DFT results

Calculations on EuNi (Cmcm) with PET-OMat-S (machine-learned potential) yield a V/N of 22.5 Å³/atom. With PET-MAD-S 1.6 (machine-learned potential), we obtain for Ta₆O (C2/m) a V/N of 16.3 Å³/atom. With GFN1-xTB (tight binding), we obtain for 413 MAX phase Ti₄AlN₃ (+1.2% biaxial strain in the (0001) plane) a ΔE vs. the undeformed cell of 3.375 meV/atom and an average in-plane normal stress (+ tensile, − compressive) of 4.183 GPa. With r²SCAN, we obtain for Cd₅Mg₂Te₇ (R3m) (-1.6% uniaxial strain along [0001]) a direction-averaged hole mass mh (harmonic mean) of 0.293 m_e, a ΔE vs. the undeformed cell of 1.491 meV/atom and an applied uniaxial stress (σ > 0 for tension) of -0.791 GPa. With HSE06, we obtain for MgBeSi2P4 (I-4) a computed band gap of 1.98 eV. With revM06, we obtain for LaAlS₃ (Pm-3m) a computed band gap of 1.99 eV. With HSE06, we obtain for Au8InSn2 (C2/m) an E_f of -0.05 eV per atom. Calculations on Cu₂CdTiSe₄ (Pmm2) with PBEsol yield a computed band gap of 0.28 eV.